Simulation summary

According to r²SCAN+rVV10, RbSn2Cl5 in I4/mcm has a hole density-of-states effective mass of 4.63 m0, an energy separation between the highest and second-highest valence bands at the VBM k-point of 0.26 eV and a minimum VB1–VB2 splitting over states near the VBM of 0.05 eV.